DFT results

Q: What does DD-PBE0 on HSE06 geometries give for the Cr_Si defect in beta-Si3N4 (P6_3/m, hexagonal) (charge +1, spin 1/2, about Cs symmetry, nucleus: N with 2 Si at 1.76 to 1.77 Å and 1 Cr at 1.77 Å, 1.77 Å from the atom with the most spin, mean of 3 alike)?
A: The isotropic hyperfine parameter A_iso of ¹⁴N is -9.56 MHz, the dipolar hyperfine coupling T of ¹⁴N (A∥ = A_iso + 2T) is -3.54 MHz, the ¹⁴N nuclear quadrupole coupling constant is -0.53 MHz and the atomic spin population (Voronoi partitioning) is -0.070 electrons.

Task: estimate the r2SCAN meta-GGA result for an O atom (neighbours Ga at 1.87 Å (which has 4 O), Ga at 1.91 Å (4 O), Zn at 2.00 Å (4 O), Zn at 2.38 Å (5 O)) in amorphous Ga-Zn-O with Ga:Zn = 1:2 (defect-free, melt-quenched sample 2) (remark: not checked against measurements; a learned potential made the glass).
Answer: O 1s binding energy shift in the initial-state approximation, relative to the O mean in the pristine film 0.28 eV

Task: estimate the PBE0-D3(BJ)//ωB97X-D3(BJ) result for the gas-phase ion-pair formation e⁻ + AlCl3(PMe3) → AlCl2(PMe3)⁺ + Cl⁻ + e⁻ (remark: not checked against measurements).
Answer: Eth (thermochemical, 0 K) 7.33 eV

Task: estimate the rev-vdW-DF2//r²SCAN+rVV10 result for the etch step (*O)SiF3 + HCl(g) + H2O(g) → *OH + H2O(g) + SiClF3(g) (HCl breaking the last Si-O back bond, with H2O as the proton's relay; once the site has reacted with 1 HF) on α-quartz SiO2(0001) surface with 9.7 geminal OH groups per nm² (simulation cell of 1.44 nm²) (remark: not checked against measurements; a better way to the gas may need less).
Answer: combined desorption energy of the two volatile products 1.27 eV

Q: What does r2SCAN meta-GGA give for an O atom (neighbours Zn at 1.95 Å (which has 4 O), Zn at 1.99 Å (4 O), Zn at 2.11 Å (5 O), In at 2.16 Å (6 O); 3.24 Å from the defect) at an O vacancy holding one H (charge +1; as H on metal; the missing O was bonded to 2 In and 2 Zn; nearest metals Zn at 2.2 Å, In at 2.2 Å, Zn at 2.6 Å, Zn at 2.6 Å and In at 2.7 Å) in amorphous mixed oxide of indium, gallium and zinc in the atomic proportions 5:1:6 (remark: not checked against measurements; a learned potential made the glass; without the cell's charged background, about 0.2 eV higher per unit of positive charge; with the core hole its sign may differ)?
A: The O 1s binding energy shift in the initial-state approximation, relative to the O mean in the pristine film is 0.08 eV and the ΔEB(O 1s, initial state) with respect to the same site in the defect-free cell is 0.27 eV.

Task: estimate the CCSD(T)//ωB97X-D3(BJ) result for the gas-phase dipolar dissociation e⁻ + CoF(CO)2 → CoF(CO)⁻ + CO⁺ + e⁻ (remark: not checked against measurements).
Answer: Eth (thermochemical, 0 K) 13.12 eV

Q: What does rev-vdW-DF2//r²SCAN+rVV10 give for the reaction HfCp2Cl2 → C10H9Cl2Hf* + H* (by C-H scission; HfCp2Cl2 = dichlorobis(cyclopentadienyl)hafnium) on bare Pt(111) surface (A = 1.07 nm² per cell) (remark: not checked against measurements; its electronic state is in doubt)?
A: The reaction energy before product desorption, relative to the separated reactants, with the surface annealed is -1.32 eV.

Q: What does DFT (PBEsol) give for polar o-phase HfO2 with Zr replacing 75% of the cations plane by plane, in adjacent cation planes normal to its a axis (Zr24Hf8O64 supercell, zero stress)?
A: The a-axis length is 5.250 Å, the b lattice parameter is 5.042 Å and the lattice constant c is 5.063 Å.

Q: What does DFT (PBEsol) give for wurtzite-structure Al0.67Sc0.33N with 8.33% of its cation sites occupied by La ((0001) layer biaxially strained by +2%, one Al28Sc16La4N48 quasirandom cell, no configurational averaging) (remark: not checked against measurements)?
A: The a-axis length is 3.400 Å and the lattice constant c is 4.939 Å.

Task: estimate the LAK + defect scattering theory result for the Ge_Nb defect in hexagonal NbSi2 (P6_222, hexagonal) (remark: not checked against measurements).
Answer: average residual resistivity per at.% over crystal directions, dilute limit 65.6 μΩ cm per at.%

Q: What does rev-vdW-DF2 give for the reaction MoCp(CO)(NO)* → MoCp(CO)* + NO* on Mo(111) (remark: this method missed its lab check; the saddle has no imaginary mode on a rigid slab)?
A: The Ea from the adsorbed reactant is 0.24 eV.

Task: estimate the r²SCAN with HSE06 band edges result for the La_Ca defect in cubic CaF2 (Fm-3m, cubic) (chemical potentials referenced to the elemental phases) (remark: not checked against measurements).
Answer: formation energy (EF = Eg/2) -1.42 eV and ground-state defect charge for EF − EV = Eg/2 1 e

Task: estimate the r²SCAN+rVV10 result for layered hexagonal (held flat) Al0.67Sc0.33N with Si on 12.5% of the cation sites and compensating vacancies on 4.17% of the cation sites (stress-free, one quasi-random Al24Sc16Si6N48 cell).
Answer: mean Bader net atomic charge on aluminum 2.51 e, mean Bader net atomic charge on scandium 1.88 e, mean Bader net atomic charge on silicon 3.11 e and mean Bader net atomic charge on nitrogen -2.27 e

Task: estimate the HSE06 on r²SCAN geometries result for a Ga atom (bonded to 4 O; 3.06 Å from the defect) at an O vacancy holding two H (charge 0; as two H on metals; the missing O was bonded to 2 In and 1 Ga; nearest metals In at 1.8 Å, Ga at 1.8 Å, In at 2.3 Å, Ga at 3.1 Å and Ga at 3.2 Å) in amorphous mixed oxide of indium, gallium and zinc in the atomic proportions 1:3:2 (remark: such values missed their lab check; a learned potential made the glass).
Answer: C_Q(⁷¹Ga) 13.2 MHz

Q: What does RPBE//rev-vdW-DF2 give for CH3NH adsorbed on the N/Ti-terminated TiN(100) surface (remark: the same calculation in rev-vdW-DF2 missed its lab check)?
A: The ΔE_form with CH4, NH3 and H2 gases as the energy reference is 1.17 eV.

Task: estimate the PBE0-D3(BJ)//ωB97X-D3(BJ) result for gaseous MoI5⁺ (triplet, rearranged, cation of: molybdenum pentaiodide) (remark: the singlet is spin-contaminated, so the true gap is probably about twice this; a ground state's spin is unsure).
Answer: S–T gap E_singlet − E_triplet (without ZPVE) 0.05 eV